Computed values

In₂S₃ monolayer in the α-In₂Se₃ structural family, εxx = εyy = +1%, uniform P → −P switching in a fixed cell by DFT (LDA) (remark: not checked against measurements; rough) → barrier out of a deeper well on the path 56 meV per 5-atom cell
1L α-In₂Se₃, εxx = εyy = -2%, uniform P → −P switching in a fixed cell by r2SCAN+rVV10 (remark: not checked against measurements; rough) → barrier out of a deeper well on the path 60 meV per 5-atom cell